Bis(ethylcyclopentadienyl)ruthenium adsorbed on a full inhibitor layer of bis(dimethylamino)dimethylsilane (bound by SiMe2(NMe2)2 + H* → SiC4H12N* + C2H7N; 3.1 per nm²) on a-Ta2O5 slab with 4.7 surface OH per nm² (surface cell area 1.27 nm²) was studied in transition-state theory on optB88-vdW//r2SCAN+rVV10 (remark: not checked against measurements; one patch of a glass that a learned potential made; the slab has a lower form; with estimated vibrations), where its log10[k_des,mol (s⁻¹)] at 150 °C equals 9.9, its log10[k_des,mol (s⁻¹)] at 250 °C equals 11.5 and its log10[k_des,mol (s⁻¹)] at 350 °C equals 12.6.
the gas-phase reaction InBr3(py) → InBr3 + pyridine (py: pyridine) was studied in r2SCAN-D4//PBE0-D3(BJ) (remark: this method missed its lab check), where its bond dissociation enthalpy (BDE) at 298 K equals 125.5 kJ mol⁻¹.
Within PBE0-D3(BJ)//ωB97X-D3(BJ), gaseous ZrCl(OH) (name: chloro(hydroxo)zirconium) (remark: not checked against measurements; a ground state's spin is unsure; not a one-electron transition, so may not be a spectrum's first strong band) is found to have a vertical IP of 7.01 eV.
gaseous Ir(OH)⁺ (quartet, cation of: hydroxoiridium) was studied in ωB97X-D3(BJ), where its Hirshfeld charge q(Ir) equals 0.92 e, its Hirshfeld charge of the hydroxo ligand equals 0.08 e, its spin population (Hirshfeld) of the iridium atom equals 2.62 and its OH ligand Hirshfeld spin population equals 0.38.
A F–vacancy defect pair (F_{O}–V_{In}) in c-In2O3 (lowest formation energy configuration for each q) was studied in HSE06 (remark: not checked against measurements), where its V_rel (q = -2, E_F = VBM) equals 7.2 Å³, its defect relaxation volume in charge state -2 at E_F = E_CBM equals -4.7 Å³, its min. slope of formation energy vs. (001) biaxial tensile strain across orientational variants of the defect, q = -2, E_F = VBM equals -90 meV/%, its biaxial strain coefficient of the defect formation energy ((001) plane, tensile positive), highest value over all orientations, charge state -2, Fermi energy at the valence-band edge equals -61 meV/%, its rate of change of the formation energy with uniaxial-stress tensile strain along [110], q = -2, Fermi energy at the valence band edge, lowest value over orientations equals -56 meV/% and its maximum strain derivative of the defect formation energy over orientations, uniaxial tension along [110], charge state -2, Fermi level at the VBM equals 10 meV/%.
An O atom (in a molecule with no bond to the surface; bonded to C; accepting an H bond from O) of intact adsorbed HCOOH on (101) surface of α-cristobalite SiO2 bearing 2.4 trimethylsiloxy and 2.4 OH groups per square nanometer (surface coverage 0.61 nm⁻²) was studied in HSE06 ΔSCF on r2SCAN+rVV10 geometries (remark: its lab check passed, but had no case like this; one of several forms of this termination; at best metastable, as a reacted form is lower), where its O 1s BE (vs. E_vac of the adsorbate-free surface, one-point calibration to experiment) equals 537.47 eV and its O 1s CLS relative to the substrate component equals 0.25 eV.
The ligand transfer O* + MoF6 → O-MoF5* + F*, which hands F to a top Mo atom (originally bonded to 6 O) on bare alpha-MoO3(010) (1.29 nm² supercell) was studied in transition-state theory on r2SCAN+rVV10 (remark: not checked against measurements; a higher saddle may lie on the way; a lower path may exist; the slab may be too thin), where its log10 of the pseudo-first-order rate constant in s⁻¹ per free site, from the gas at 1 Torr and 150 °C equals -7.2, its log10 of the pseudo-first-order rate constant in s⁻¹ per free site, from the gas at 1 Torr and 250 °C equals -5.7, its log10 of the pseudo-first-order rate constant in s⁻¹ per free site, from the gas at 1 Torr and 350 °C equals -4.6, its log10 of the rate constant (s⁻¹) from the adsorbed state at 150 °C equals -0.4, its log10 of the rate constant (s⁻¹) from the adsorbed state at 250 °C equals 1.8 and its log10 of the rate constant (s⁻¹) from the adsorbed state at 350 °C equals 3.4.
an isolated Zn⁰–Cd⁰ atom pair (zero of energy at infinitely separated atoms, lowest electronic state obtained) was studied in scalar-relativistic MP2 (remark: not checked against measurements), where its two-body interaction energy at 1.5 Å separation equals 18.66 eV, its two-body interaction energy at 1.6 Å separation equals 12.37 eV, its two-body interaction energy at 1.8 Å separation equals 5.556 eV, its two-body interaction energy at 2 Å separation equals 2.535 eV, its two-body interaction energy at 2.2 Å separation equals 1.156 eV and its two-body interaction energy at 2.4 Å separation equals 0.511 eV.